With AMSET in r²SCAN with spin-orbit coupling, we obtain for tetragonal ZrOS (temperature: 300, carriers: holes, doping: 19) a Seebeck coefficient calculated with AMSET at 300 K and a hole concentration of 10¹⁹ cm⁻³ of 226 uV/K.
With r2SCAN, we obtain for Ni4Ge3P9 [R3, #146] an average volume per atom of 15.4 Å3/atom.
Calculations on the calcium iron oxide CaFeO2 [P-4m2, #115] with HSE06 yield a computed E_g of 2.14 eV.
With r2SCAN, we obtain for TmRh3B2 [P6/mmm] a direction-averaged CLTE at 300 K (full QHA with r2SCAN) of 10.9 ×10⁻⁶ K⁻¹ and a fraction of the positive contribution to thermal expansion canceled by modes with negative Grüneisen parameters at 300 K (r2SCAN) of 0.0 %.
Calculations on the lanthanum gold arsenide LaAuAs2 [P21/m, #11] with r2SCAN yield an average volume per atom of 22.8 Å3/atom.
With r2SCAN, we obtain for AlAg2IO6 [R3, #146] a net spin moment of 0.00 μB/atom.
Calculations on Ta3ReTc2 [P4/mmm] with r2SCAN yield a computed E_g of 0.00 eV.
With r2SCAN, we obtain for CrAgGeS4 [P2/m, #10] a formation energy of -0.55 eV atom⁻¹.
Calculations on NbTaCCl2 [R3m, #160] with r²SCAN+rVV10 yield an optical transmission window width above the lowest-energy plasmon of 0.11 eV, a hyperbolic bandwidth of 0.22 eV, a C*_ab of 6, a CIE 1976 lightness (L*) of 69, an a* value of -1 and a color coordinate b* of -6.
With r2SCAN, we obtain for intermetallic TaPtIn [F-43m, #216] an electronic dielectric constant of 19.55, a wavenumber of the lowest optical phonon at the Γ point of 151 cm-1 and a highest phonon frequency of 202 cm-1.
With r²SCAN+rVV10, we obtain for the sodium beryllium aluminum fluoride Na2Be3Al2F14 [P21/m, #11] a formation energy of -3.57 eV atom⁻¹.
Calculations on the lithium molybdenum oxide LiMoO3 [Im-3, #204] with r2SCAN yield a net spin moment of 0.00 μB/atom.